Simulation summary

r2SCAN meta-GGA predicts that Be2CuGaSe4 [I-42m] has a largest shear thickness coupling k2 of 0.8 %, a largest clamped film e31f of 0.19 C/m² and a largest harvesting figure of 0.4 GPa.
r2SCAN meta-GGA predicts that BaCaO6Sn2 [Pmn21] has a largest shear thickness coupling k2 of 0.5 %, a largest clamped film e31f of 0.28 C/m² and a largest harvesting figure of 0.56 GPa.
r2SCAN+rVV10 and r2SCAN predicts that BiTe3Y [R3m] has a largest shear thickness coupling k2 of 3.9 %, a largest clamped film e31f of 0.50 C/m² and a largest harvesting figure of 0.72 GPa.
r2SCAN meta-GGA gives AlCdLa3S7 [P63] a largest shear thickness coupling k2 of 17.4 %, a largest clamped film e31f of 1.28 C/m² and a largest harvesting figure of 6.9 GPa.
r2SCAN+rVV10 and r2SCAN predicts that chalcopyrite GaLiTe2 [I-42d] has a largest shear thickness coupling k2 of 0.0 %, a largest clamped film e31f of 0.02 C/m² and a largest harvesting figure of 0.01 GPa.
r2SCAN meta-GGA predicts that half-Heusler AsLiMg has a largest shear thickness coupling k2 of 0.2 %, a largest clamped film e31f of 0.09 C/m² and a largest harvesting figure of 0.08 GPa.
r2SCAN+U and HSE06 gives BaBiLaNiO6 [P1] a largest shear thickness coupling k2 of 1.8 %, a largest clamped film e31f of 0.37 C/m² and a largest harvesting figure of 0.74 GPa.
r2SCAN and HSE06 gives CuGd3S7Si [P63] a largest shear thickness coupling k2 of 10.5 %, a largest clamped film e31f of 1.07 C/m² and a largest harvesting figure of 7.0 GPa.